With ωB97M-V//ωB97X-D3(BJ), we obtain for the gas-phase reaction WO(NH2)F3 + NH3 → WO(NH2)2F2 + HF (remark: this method missed its lab check on transition metals' reaction enthalpies) a ΔH_r(T = 298 K) of 41.9 kJ/mol, a Gibbs free energy change for the reaction at 100 °C and 1 bar of 47.1 kJ/mol, a Gibbs free energy change for the reaction at 200 °C and 1 bar of 48.3 kJ/mol, a Gibbs free energy change for the reaction at 300 °C and 1 bar of 49.3 kJ/mol and a Gibbs free energy change for the reaction at 400 °C and 1 bar of 50.2 kJ/mol.

Calculations on the gas-phase ligand exchange MoCp(CO)2(NO) + Al(CH3)3 → Mo(CH3)(CO)2(NO) + Al(CH3)2Cp with CCSD(T)//ωB97X-D3(BJ) (remark: not checked against measurements) yield a ΔH_r(T = 298 K) of 253.4 kJ/mol.

With ωB97M-V//ωB97X-D3(BJ), we obtain for the gas-phase protolysis SiH(N(CH3)2)3 + CH3OH → SiH(N(CH3)2)2(OCH3) + HN(CH3)2 a ΔH_r(T = 298 K) of -46.8 kJ/mol, a Gibbs free energy change for the reaction at 100 °C and 1 bar of -51.3 kJ/mol, a Gibbs free energy change for the reaction at 200 °C and 1 bar of -52.6 kJ/mol, a Gibbs free energy change for the reaction at 300 °C and 1 bar of -53.8 kJ/mol and a Gibbs free energy change for the reaction at 400 °C and 1 bar of -55.0 kJ/mol.

With CCSD(T)//ωB97X-D3(BJ), we obtain for the ligand-exchange pathway from Rh(CH3)F5 + Al(CH3)3 to Rh(CH3)2F4 + Al(CH3)2F in the gas phase (remark: not checked against measurements; a large T1 diagnostic; a species has a lower, rearranged form; a species is a high-lying quartet, not what would really form) a ΔH_r(T = 298 K) of -418.5 kJ/mol.

Calculations on the reaction Ta(CH3)3Cl2(g) + SiH3N(CH3)2(g) → Ta(N(CH3)2)(CH3)3Cl(g) + SiH3Cl(g) (ligand exchange) with r²SCAN-D4//ωB97X-D3(BJ) (remark: not checked against measurements) yield a ΔH_r(T = 298 K) of 22.5 kJ/mol.

With PW6B95-D3(BJ)//ωB97X-D3(BJ), we obtain for the gas-phase protolysis MoH(NH2)Cp2 + NH3 → Mo(NH2)2Cp2 + H2 (remark: the same calculation in ωB97M-V missed its lab check on transition metals' reaction enthalpies) a ΔH_r(T = 298 K) of 55.0 kJ/mol.

With ωB97M-V//ωB97X-D3(BJ), we obtain for the gas-phase protolysis Cu(hfac)(cod) + CH3OH → Cu(CH3O)(cod) + Hhfac (Hhfac: hexafluoroacetylacetone (enol), cod: 1,5-cyclooctadiene, hfac: hexafluoroacetylacetonate) (remark: this method missed its lab check on transition metals' reaction enthalpies) a ΔH_r(T = 298 K) of 149.4 kJ/mol, a Gibbs free energy change for the reaction at 100 °C and 1 bar of 138.0 kJ/mol, a Gibbs free energy change for the reaction at 200 °C and 1 bar of 134.7 kJ/mol, a Gibbs free energy change for the reaction at 300 °C and 1 bar of 131.3 kJ/mol and a Gibbs free energy change for the reaction at 400 °C and 1 bar of 128.0 kJ/mol.

Calculations on the gas-phase insertion Pt(CH3)3Cp + SiCl2 → Pt(SiCl2CH3)(CH3)2Cp with ωB97M-V//ωB97X-D3(BJ) (remark: this method missed its lab check on transition metals' reaction enthalpies) yield a ΔH_r(T = 298 K) of -294.8 kJ/mol, a Gibbs free energy change for the reaction at 100 °C and 1 bar of -220.4 kJ/mol, a Gibbs free energy change for the reaction at 200 °C and 1 bar of -200.2 kJ/mol, a Gibbs free energy change for the reaction at 300 °C and 1 bar of -180.1 kJ/mol and a Gibbs free energy change for the reaction at 400 °C and 1 bar of -160.2 kJ/mol.

With PW6B95-D3(BJ)//ωB97X-D3(BJ), we obtain for the gas-phase ligand exchange GeH4 + Al(N(CH3)2)3 → GeH3N(CH3)2 + AlH(N(CH3)2)2 (remark: not checked against measurements) a ΔH_r(T = 298 K) of 80.0 kJ/mol.

With r²SCAN-D4//ωB97X-D3(BJ), we obtain for the gas-phase protolysis Ru(dmpd)2 + CH3OH → Ru(CH3O)(dmpd) + Hdmpd (Hdmpd: 2,4-dimethyl-1,3-pentadiene, dmpd: 2,4-dimethylpentadienyl) (remark: the same calculation in ωB97M-V missed its lab check on transition metals' reaction enthalpies) a ΔH_r(T = 298 K) of 123.9 kJ/mol.

Calculations on the gas-phase insertion SiF4 + SiHCl → SiHClFSiF3 with PW6B95-D3(BJ)//ωB97X-D3(BJ) yield a ΔH_r(T = 298 K) of -156.7 kJ/mol.

Calculations on the ligand-exchange pathway from Al(CH3)2Cl + TiCl4 to Al(CH3)Cl2 + Ti(CH3)Cl3 in the gas phase with PBE0-D3(BJ)//ωB97X-D3(BJ) (remark: not checked against measurements) yield a ΔH_r(T = 298 K) of 1.3 kJ/mol.

With PBE0-D3(BJ)//ωB97X-D3(BJ), we obtain for the gas-phase ligand exchange Cu(acac)2 + Al(CH3)3 → Cu(acac)(CH3) + Al(acac)(CH3)2 (acac: acetylacetonate) (remark: not checked against measurements) a ΔH_r(T = 298 K) of -91.2 kJ/mol.

Calculations on the gas-phase reaction AlCl3 + CH3SH → Al(CH3S)Cl2 + HCl with PBE0-D3(BJ)//ωB97X-D3(BJ) yield a ΔH_r(T = 298 K) of 41.6 kJ/mol.

With ωB97M-V//ωB97X-D3(BJ), we obtain for the gas-phase protolysis TiBr2I2 + HI → TiBrI3 + HBr (remark: this method missed its lab check on transition metals' reaction enthalpies) a ΔH_r(T = 298 K) of 13.1 kJ/mol, a Gibbs free energy change for the reaction at 100 °C and 1 bar of 15.3 kJ/mol, a Gibbs free energy change for the reaction at 200 °C and 1 bar of 16.0 kJ/mol, a Gibbs free energy change for the reaction at 300 °C and 1 bar of 16.7 kJ/mol and a Gibbs free energy change for the reaction at 400 °C and 1 bar of 17.5 kJ/mol.

With CCSD(T)//ωB97X-D3(BJ), we obtain for the ligand-exchange pathway from TaH2I3 + BH3 to TaH3I2 + BH2I in the gas phase (remark: not checked against measurements) a ΔH_r(T = 298 K) of 80.4 kJ/mol.

Calculations on the gas-phase oxidative addition Ir(hfac)(CO)2 + H2O → IrH(hfac)(OH)(CO)2 (hfac: hexafluoroacetylacetonate) with PW6B95-D3(BJ)//ωB97X-D3(BJ) (remark: the same calculation in ωB97M-V missed its lab check on transition metals' reaction enthalpies) yield a ΔH_r(T = 298 K) of 47.3 kJ/mol.

With PBE0-D3(BJ)//ωB97X-D3(BJ), we obtain for the gas-phase reaction Mo(MeCp)(CO)2(NO) + SiH(OSiH3)3 → MoH(CO)2(NO) + Si(OSiH3)3(cyclo[C(CH3)CHCHCHCH]) (second reactant: a molecular model of a hydride; surface modeled: silica) (remark: not checked against measurements) a ΔH_r(T = 298 K) of 292.0 kJ/mol.

Calculations on the vapor-phase ligand redistribution RhCl3 + Al(N(CH3)2)3 → Rh(N(CH3)2)Cl2 + Al(N(CH3)2)2Cl with PBE0-D3(BJ)//ωB97X-D3(BJ) (remark: not checked against measurements; a ground state's spin is unsure) yield a ΔH_r(T = 298 K) of -137.8 kJ/mol.

With r²SCAN-D4//ωB97X-D3(BJ), we obtain for the gas-phase ligand exchange SnCl2 + AlH(CH3)2 → SnHCl + Al(CH3)2Cl (remark: not checked against measurements) a ΔH_r(T = 298 K) of -21.8 kJ/mol.

With CCSD(T)//ωB97X-D3(BJ), we obtain for the gas-phase reaction Ti(NH2)F3 + NH3 → Ti(NH2)2F2 + HF (remark: the same calculation in ωB97M-V missed its lab check on transition metals' reaction enthalpies) a ΔH_r(T = 298 K) of 89.3 kJ/mol.

With PW6B95-D3(BJ)//ωB97X-D3(BJ), we obtain for the gas-phase reaction WCl3F2 + HF → WCl2F3 + HCl (remark: the same calculation in ωB97M-V missed its lab check on transition metals' reaction enthalpies; strong spin-orbit coupling is left out) a ΔH_r(T = 298 K) of -3.0 kJ/mol.

With r²SCAN-D4//ωB97X-D3(BJ), we obtain for the abstraction reaction GeH4 + O → GeH3 + OH in the gas phase a ΔH_r(T = 298 K) of -88.3 kJ/mol.

Calculations on the gas-phase reaction of ZrF4 with HN(CH3)2 to form Zr(N(CH3)2)F3 by proton transfer and HF elimination with ωB97M-V//ωB97X-D3(BJ) (remark: this method missed its lab check on transition metals' reaction enthalpies) yield a ΔH_r(T = 298 K) of 102.1 kJ/mol, a Gibbs free energy change for the reaction at 100 °C and 1 bar of 103.7 kJ/mol, a Gibbs free energy change for the reaction at 200 °C and 1 bar of 104.5 kJ/mol, a Gibbs free energy change for the reaction at 300 °C and 1 bar of 105.3 kJ/mol and a Gibbs free energy change for the reaction at 400 °C and 1 bar of 106.0 kJ/mol.

With r²SCAN-D4//ωB97X-D3(BJ), we obtain for the gas-phase protolysis TaI5 + PH3 → Ta(PH2)I4 + HI (remark: the same calculation in ωB97M-V missed its lab check on transition metals' reaction enthalpies) a ΔH_r(T = 298 K) of 63.0 kJ/mol.

Calculations on the gas-phase protolysis NiCl2 + HBr → NiBrCl + HCl with CCSD(T)//ωB97X-D3(BJ) (remark: the same calculation in ωB97M-V missed its lab check on transition metals' reaction enthalpies) yield a ΔH_r(T = 298 K) of -13.5 kJ/mol.

With CCSD(T)//ωB97X-D3(BJ), we obtain for the bimolecular gas-phase abstraction step GeH3 + SiH2I2 → GeH3I + SiH2I a ΔH_r(T = 298 K) of 18.4 kJ/mol.

With PBE0-D3(BJ)//ωB97X-D3(BJ), we obtain for the abstraction reaction Ga(C2H5)3 + Cl → Ga(C2H4)(C2H5)2 + HCl in the gas phase a ΔH_r(T = 298 K) of -63.6 kJ/mol.

With PBE0-D3(BJ)//ωB97X-D3(BJ), we obtain for the gas-phase abstraction Ru(CH2CHCH2)2(cod) + OH → Ru(cyclo[CH2CH2CHCHCH2CHCHCH])(CH2CHCH2)2 + H2O (cod: 1,5-cyclooctadiene) (remark: the same calculation in ωB97M-V missed its lab check on transition metals' reaction enthalpies) a ΔH_r(T = 298 K) of -87.4 kJ/mol.

With ωB97M-V//ωB97X-D3(BJ), we obtain for the gas-phase protolysis Cu(P(CH3)3)(acac) + CH3OH → Cu(P(CH3)3)(CH3O) + Hacac (Hacac: acetylacetone (enol), acac: acetylacetonate) (remark: this method missed its lab check on transition metals' reaction enthalpies) a ΔH_r(T = 298 K) of 83.2 kJ/mol, a Gibbs free energy change for the reaction at 100 °C and 1 bar of 74.4 kJ/mol, a Gibbs free energy change for the reaction at 200 °C and 1 bar of 72.0 kJ/mol, a Gibbs free energy change for the reaction at 300 °C and 1 bar of 69.8 kJ/mol and a Gibbs free energy change for the reaction at 400 °C and 1 bar of 67.5 kJ/mol.

With ωB97M-V//ωB97X-D3(BJ), we obtain for the ligand-exchange pathway from WH3(O)Cl + AlH3 to WH4(O) + AlH2Cl in the gas phase (remark: not checked against measurements) a ΔH_r(T = 298 K) of 28.6 kJ/mol, a Gibbs free energy change for the reaction at 100 °C and 1 bar of 22.3 kJ/mol, a Gibbs free energy change for the reaction at 200 °C and 1 bar of 20.6 kJ/mol, a Gibbs free energy change for the reaction at 300 °C and 1 bar of 18.9 kJ/mol and a Gibbs free energy change for the reaction at 400 °C and 1 bar of 17.2 kJ/mol.

Calculations on the gas-phase reaction of HfCl4 with HN(CH3)2 to form Hf(N(CH3)2)Cl3 by proton transfer and HCl elimination with r²SCAN-D4//ωB97X-D3(BJ) (remark: the same calculation in ωB97M-V missed its lab check on transition metals' reaction enthalpies) yield a ΔH_r(T = 298 K) of 64.2 kJ/mol.